the (10-10) 180° domain wall in wurtzite SiC (the zigzag inversion boundary IDB*, at -4% biaxial strain across the polar axis) was studied in HSE06 on r²SCAN+rVV10 geometries (remark: not checked against measurements), where its areal energy density of the domain wall equals 579.5 mJ/m².
Within PBE0-D3(BJ)//ωB97X-D3(BJ), the gas-phase dissociative ionization e⁻ + HfCp(OMe)3 → Hf(OMe)3 + Cp⁺ + 2 e⁻ (remark: not checked against measurements) is found to have a thermochemical threshold at 0 K of 12.30 eV.
Within DFT-PBEsol, a (001) SrTiO3/BaZrO3 perovskite SL (1 and 1 cation planes in turn, stress-free) (remark: not checked against measurements) is found to have an energy with respect to 0.5 SrTiO3 + 0.5 BaZrO3 in their perovskite phases of 121.2 meV per formula unit.
tricarbonyl(2,3-dimethylbutadiene)ruthenium adsorbed on hydroxylated monoclinic HfO2(-111), with 2.3 terminal OH and 2.3 bridging OH per nm² (coverage 0.76 per nm², intact) was studied in r²SCAN+rVV10, where its Bader net charge on the adsorbed molecule or its fragments equals 0.01 e and its vacuum level shift upon adsorption equals -0.70 eV.